{"formula": "InGaZnO4:Sn (R3m, 25% substitution on the In site, [Sn] = 3.1×10²¹ cm⁻³)", "case": "crystal with Ga and Zn in separate layers, periodic array of neutral dopants, at the undoped r2SCAN lattice, no spin-orbit coupling", "xc": "HSE06 on r²SCAN geometries", "remark": "not checked against measurements", "valence-band shift ΔEv relative to the undoped crystal, aligned at the host cores [eV]": 0.006, "VBM spectral weight [%]": 100, "VBM weight on Sn [%]": 0.1, "doping-induced conduction band edge shift (aligned at the host cores) [eV]": -0.544, "fraction of spectral weight preserved at the conduction band edge [%]": 96, "percentage contribution of tin to the conduction band minimum (CBM) [%]": 9.9}
{"formula": "In-site-doped InP (F-43m) with 6.1×10²⁰ Be atoms per cm³ (3.12% of that sublattice)", "case": "periodic array of neutral dopants, at the undoped r2SCAN+rVV10 lattice, no spin-orbit coupling", "xc": "LAK on r²SCAN geometries", "remark": "not checked against measurements", "valence-band shift ΔEv relative to the undoped crystal, aligned at the host cores [eV]": 0.044, "VBM spectral weight [%]": 98, "VBM weight on Be [%]": 0.4, "doping-induced conduction band edge shift (aligned at the host cores) [eV]": 0.038, "fraction of spectral weight preserved at the conduction band edge [%]": 99, "percentage contribution of beryllium to the conduction band minimum (CBM) [%]": 0.7}
{"formula": "2H-MoS2 (P63/mmc) with As on 6.25% of the S sites (2.3×10²¹ cm⁻³)", "case": "bulk layered crystal, periodic array of neutral dopants, at the undoped r2SCAN+rVV10 lattice, no spin-orbit coupling", "xc": "LAK on r²SCAN+rVV10 geometries", "remark": "not checked against measurements", "valence-band shift ΔEv relative to the undoped crystal, aligned at the host cores [eV]": 0.238, "VBM spectral weight [%]": 90, "VBM weight on As [%]": 7.1, "doping-induced conduction band edge shift (aligned at the host cores) [eV]": 0.043, "fraction of spectral weight preserved at the conduction band edge [%]": 92, "percentage contribution of arsenic to the conduction band minimum (CBM) [%]": 0.6}
{"formula": "3C-SiC (F-43m) with As on 6.25% of the Si sites (3.0×10²¹ cm⁻³)", "case": "periodic array of neutral dopants, at the undoped r2SCAN lattice, no spin-orbit coupling", "xc": "LAK on r²SCAN geometries", "remark": "not checked against measurements", "valence-band shift ΔEv relative to the undoped crystal, aligned at the host cores [eV]": -0.103, "VBM spectral weight [%]": 99, "VBM weight on As [%]": 1.3, "doping-induced conduction band edge shift (aligned at the host cores) [eV]": -0.166, "fraction of spectral weight preserved at the conduction band edge [%]": 99, "percentage contribution of arsenic to the conduction band minimum (CBM) [%]": 6.9}